DFT results

At the HSE06 level, a (001)-oriented surface of cubic LaCrF6 [Fm-3m, no. 225] (4.2 Å thick) shows a surface energy of 0.67 J/m².